Task: estimate the r²SCAN result for a neutral Cr-on-Ag antisite in Ag2Cr3TaS8 (R-3m) (28-atom cell).
Answer: net spin magnetization integrated over the cell 22.98 μ_B and largest on-site spin moment 3.603 μ_B